Computed values

According to DFT (r2SCAN), NaICl2 in C2/c (+1% biaxial strain in the (001) plane) (remark: without LO-TO splitting) has a highest zone-center phonon of 262 cm-1.
According to DFT (r2SCAN), SrPdZn3 in I4mm has a density of 6.476 g/cm³, a mean distance to the nearest neighbour of 2.704 Å, a lattice constant a of 4.339 Å, a lattice constant c of 10.63 Å and a mean distance from the Zn site to its first shell of neighbours of 2.763 Å.
According to DFT (r2SCAN), Na3Sr3AsSb2 in P-62m (remark: without LO-TO splitting) has a highest zone-center phonon of 202 cm-1.
At the DFT (r2SCAN) level, CaIrCuSi2 in I-4m2 shows a resistivity times mean free path, ρλ (along c) of 14.23 10⁻¹⁶ Ω m².
At the DFT (r2SCAN) level, InGa2Al2N5 in Cm shows an electron effective mass of 0.22 m_e.
According to DFT (r2SCAN), TiAlSe in P4/nmm has an elastic constant C33 of 153.9 GPa, an elastic constant C44 of 54.70 GPa and a Poisson's ratio (Hill average) of 0.295.
According to PET-MAD-S 1.6 (machine-learned potential), LaAgF4 in P4/mmm has a formation energy of -3.3 eV/atom.
At the RS-DDH level, Cu2CdSiS4 in I-42m shows a calculated smallest direct gap of 2.159 eV. Measurements on Cu2CdSiS4 (orthorhombic, Pmn21) find a band gap of 2.45 eV.